With PET-OMat-S (machine-learned potential), we obtain for Co2PdPt3Ni2 (Amm2) a bulk modulus of 177 GPa.
With DFT (r2SCAN), we obtain for tetragonal SnPbGe2Se4 (P4/mmm) a bulk modulus of 55 GPa.
Calculations on CaCl2 (P-3m1) with PET-MAD-S 1.6+D3(BJ) (machine-learned potential) yield a bulk modulus of 18 GPa.
Calculations on cubic TeSe3 (Im-3m) with PBE+D3 yield a bulk modulus of 71 GPa.